Computed values

| formula | case | theory | remark | onset of the O K-edge absorption (where the cross-section reaches 0.25 Mb) [eV] | centroid of the O K-edge absorption (over 528 to 548 eV) [eV] | peak energy of the O K-edge absorption (1st of 2 peaks) [eV] | peak energy of the O K-edge absorption (2nd of 2 peaks) [eV] |
|---|---|---|---|---|---|---|---|
| amorphous InGaZnO$_{4}$ | O atom (neighbours Ga at 1.96 Å (which has 5 O), Zn at 1.96 Å (4 O), Ga at 2.02 Å (5 O), Zn at 2.09 Å (5 O)), defect-free, melt-quenched sample 6, broadened by 1 eV, energy scale aligned to the experimental peak of ZnO | LAK with a full core hole on r²SCAN geometries | such values missed their lab check; a learned potential made the glass | 532.29 | 538.69 | 535.1 | 539.4 |